DFT results

| crystal | space group | theory | result |
|---|---|---|---|
| rhombohedral AgF3Hg | R3c | r²SCAN | E_form -1.40 eV atom⁻¹ |
| AsS2 | P21 | r2SCAN+rVV10 | B/G 1.44; longitudinal sound velocity 3.17 km s⁻¹; shear wave velocity 1.91 km s⁻¹; Debye sound velocity v_D 2.11 km s⁻¹; θ_D 222 K; amorphous limit of the lattice thermal conductivity 0.48 W/(m·K) |
| orthorhombic Cs2F7RbSi | Cmmm | r²SCAN | mean Bader atomic volume of cesium 33.5 Å³; mean Bader atomic volume of rubidium 26.1 Å³; mean Bader atomic volume of silicon 2.3 Å³; mean Bader atomic volume of fluorine 15.0 Å³ |
| orthorhombic Ga5Pt3Sr2 | Ibam | r²SCAN | real relative permittivity (n² − k²) at 633 nm -7.1; optical dielectric constant (imaginary part, 633 nm) 16 |
| rhombohedral C6F15P | R-3 | HSE | calculated bandgap 6.30 eV |
| Ca3Zn8 | Immm | r²SCAN | E_form -0.27 eV atom⁻¹ |
| BaMgAu5Si2 | P4/mmm | r²SCAN | mean net atomic charge of Ba from Bader analysis 1.44 e; mean net atomic charge of Mg from Bader analysis 1.62 e; mean net atomic charge of Au from Bader analysis -1.01 e; mean net atomic charge of Si from Bader analysis 1.00 e |
| RaSr4Se5 | C2/m | r2SCAN+rVV10 | hole effective mass m_h* at 12° to the [101] axis 0.83 m_e; m_h* along b 0.89 m_e; hole effective mass m_h* at 7° to the [10−1] axis 0.93 m_e |
| TlAg2CrF8 | P2/m | r2SCAN+U | mean combined spin moment of each Cr atom and the polarization it induces 3 Bohr magnetons |
| trigonal Cs2DyErSe4 | P-3m1 | r2SCAN+rVV10 | minimum erbium–selenium bond distance d_min 2.86 Å; minimum dysprosium–selenium bond distance d_min 2.87 Å; minimum cesium–selenium bond distance d_min 3.55 Å |
| CaSc4 | I4/mmm | r²SCAN | mean net atomic charge of Ca from Bader analysis 1.04 e |
| monoclinic CLa3S2 | C2/c | r²SCAN | 46 component of the elastic stiffness tensor in Voigt notation -0.3 GPa |